Computed values

formula, space group, method, VRH shear modulus G [GPa], Hill Young's modulus E_H [GPa]
W3MoSe4Te4, Cm, PET-OMat-S+D3(BJ) (machine-learned potential), 32.38, 80.31